Calculated properties

r2SCAN on HSE06 geometries gives a magnesium dopant on a hafnium site neighboring a sulfur dopant on an oxygen site in m-HfO₂ (charge +1, spin 1/2, on the O site with 3 Hf at a mean 2.08 Å, about C1 symmetry, nucleus: O with 3 Hf at 2.10 to 2.18 Å and 1 Mg at 2.13 Å, 2.92 Å from the atom with the most spin) (remark: this charge is never the stable one; in a test radical the isotropic part was over 25% off the all-electron value) an isotropic ¹⁷O hyperfine coupling a of -9.04 MHz and an axial ¹⁷O hyperfine coupling b (A∥ = a + 2b) of -3.81 MHz. r2SCAN on HSE06 geometries predicts that a silicon dopant on an aluminum site neighboring a silicon dopant on an aluminum site in α-Al₂O₃ (charge -1, spin 1/2, about C3 symmetry, nucleus: O with 4 Al at 1.85 to 1.98 Å, 4.11 Å from the atom with the most spin, mean of 3 alike) (remark: this charge is never the stable one; in a test radical the isotropic part was over 25% off the all-electron value) has an isotropic ¹⁷O hyperfine coupling a of -3.70 MHz and an axial ¹⁷O hyperfine coupling b (A∥ = a + 2b) of -0.42 MHz.